| compound | system | theory | remark | first-neighbour distance of B [Å] | coordination of B |
|---|---|---|---|---|---|
| excess boron atom in a-Ta36Si14N50 | mean over cells, at the highest saddle of the easiest endless path | DFT-r2SCAN | a learned potential made the glass | 1.61 | 5.3 |